Calculated properties

Compound  Space group  Method  Calculated Eg (direct) [eV]  experimental value
RbClF₄  I4/mcm, No. 140  HSE06 hybrid DFT  5.63  -
CaBe₂P₂  P3̄m1, No. 164  r2SCAN meta-GGA  1.74  -
K₂NaScBr₆  Fm3̄m, No. 225  HSE06 hybrid DFT  4.51  -
HgTiO3  R-3c  HSE06 hybrid DFT  2.79  -
K₄PbO₃  P2₁, No. 4  HSE06 hybrid DFT  3.62  -
PdSBr₂  P1̄, No. 2  HSE06 hybrid DFT  2.36  -
SiAs2  P-421m  HSE06 hybrid DFT  1.54  -
MgSn₂F₆  Pmn2₁, No. 31  HSE06 hybrid DFT  5.39  -
calcite-type InBO3  R-3c  HSE06 hybrid DFT  5.28  -
NaAgSe  P4₂/mmc, No. 131  r2SCAN meta-GGA  0.23  -
Na₅Ag₂Cl₇  I4/mmm, No. 139  HSE06 hybrid DFT  5.00  -
BaGa₂SiS₆  P1, No. 1  HSE06 hybrid DFT  3.89  BaGa2SiS6 (trigonal, R3): band gap 3.75 eV
AgMnCl₃  Cmc2₁, No. 36  HSE06 hybrid DFT  3.78  -
CsNa₂AuO₂  Pnnm, No. 58  HSE06 hybrid DFT  3.18  -
KBaVO₄  P3̄m1, No. 164  HSE06 hybrid DFT  5.52  -
Cd₂GeSi₃As₄  P1, No. 1  HSE06 hybrid DFT  1.37  -